* TiSTe (P3m1), neutral Te-on-S antisite, 27-atom cell, from the pure elements: PBE+D3(BJ) E$_f$ 1.44 eV
* GaAl3O6 (R3), neutral Al-on-Ga antisite, 40-atom cell, from the pure elements: DFT-r2SCAN (remark: doubtful: it includes the strain energy of another functional's geometry) E$_f$ -3.14 eV
* InGa$_5$As$_5$Sb (#156), neutral As-on-Ga antisite defect (site 5 of 5), 36-atom cell, from the pure elements: PBE+D3(BJ) (remark: doubtful: it includes the strain energy of another functional's geometry) E$_f$ 1.94 eV
* tantalum tungsten molybdenum silicide TaWMoSi$_6$ (#42), neutral vacant Si site (next to 3 Mo, 5 Si, 1 Ta and 1 W), 27-atom cell, from the pure elements: WC (remark: doubtful: it includes the strain energy of another functional's geometry) E$_f$ 3.11 eV
* indium aluminum nitride InAlN$_2$ (#166), neutral Li at an interstitial site, under -0.5% of biaxial strain in the (0001) plane (on the ordered crystal's own axes), 28-atom cell, from the pure elements: DFT-PBE (remark: doubtful: it includes the strain energy of another functional's geometry) E$_f$ 3.51 eV
* Bi2SbTe3 (P3m1), neutral Sb vacancy (6-fold site), 36-atom cell, from the pure elements: SevenNet-0+D3(BJ) (machine-learned potential) E$_f$ 0.86 eV
* SiO2 (P6322), neutral O vacancy (site 1 of 2), 36-atom cell, O-rich: SevenNet-0 (machine-learned potential) E$_f$ 5.26 eV
* PbZrS$_2$F$_2$, neutral Pb-on-Zr antisite defect in a sheet, 24-atom cell, from the pure elements: DFT-PBE (remark: doubtful: it includes the strain energy of another functional's geometry) E$_f$ 5.82 eV